Simulation summary

DFT (PBEsol) run on LaY2ScP4 (space group Imma), Imma order with 62% unlike pairs finished: formation enthalpy = -1.54 eV/atom
DFT (r2SCAN) run on tetragonal Ti2VSi2 (space group P4/mbm, #127) finished: formation enthalpy = -0.74 eV/atom
optB88-vdW run on monoclinic C7H5As (space group Pc, #7) (remark: doubtful: it includes the strain energy of another functional's geometry) finished: formation enthalpy = 0.26 eV/atom
DFT (r2SCAN) run on monoclinic WTiMo2O8 (space group Cm, #8) finished: formation enthalpy = -2.31 eV/atom
DFT (PBEsol) run on FeCo2InN (space group P4/mmm) finished: formation enthalpy = -0.13 eV/atom
MACE-MPA-0 (machine-learned potential) run on orthorhombic W2Pd2AgAu (space group Imma, #74) finished: formation enthalpy = -0.01 eV/atom
r2SCAN+rVV10 run on monoclinic MgZnSnO4 (space group Cm, #8) (remark: doubtful: it includes the strain energy of another functional's geometry) finished: formation enthalpy = -2.18 eV/atom
DFT (PBEsol) run on tetragonal TiIr2 (space group I41/amd, #141) finished: formation enthalpy = -0.80 eV/atom